| Crystal | Space group | System | Method | Remark | Result |
|---|---|---|---|---|---|
| Ga₃InN₆Y₂ | P31m | - | PET-OMAD-S (machine-learned potential) | - | v_t (polycrystal) 2.725 km/s; Debye temperature derived from elastic moduli 377.3 K |
| dicopper antimonide (Cu₂Sb) | P4/nmm | neutral missing Sb atom (v(Sb)), Sb-rich limit, 24-atom supercell | SCAN | doubtful: it includes the strain energy of another functional's geometry | formation energy E_f 1.86 eV |